DFT results

| Compound | Space group | Theory | Calculated energy gap [eV] | measured |
|---|---|---|---|---|
| rhombohedral perovskite potassium niobate | - | G0W0 with spin-orbit coupling | 3.9 | - |
| Fe2 Ir1 | P4/mmm | r2SCAN | 0.0 | - |
| AcAs | Fm-3m | HSE06 | 0.4 | - |
| O5 Pb3 Ti1 | P2$_1$ | HSE06 | 3.5 | - |
| rock-salt SnTe | Fm-3m | HSE06 | 0.2 | band gap 0.18 eV (NaCl type, at L) |
| In3 S6 Sc1 | R3 | DD-r²SCANH with spin-orbit coupling | 2.6 | - |
| Hf1 O8 Ti3 | P$\bar{1}$ | HSE06 | 4.1 | - |
| LiMgAlSe3 | Cm | G0W0 with spin-orbit coupling | 4.0 | - |
| Ba2 O3 Pt1 | Imm2 | HSE06 | 1.9 | - |
| tetrabasic lead sulfate | P2$_1$/c | HSE06 | 3.5 | - |
| Al1 Mg2 N4 Sb1 | Pmn2$_1$ | HSE06 | 3.1 | - |
| Bi4TeS5 | C2/m | HSE06 | 1.0 | - |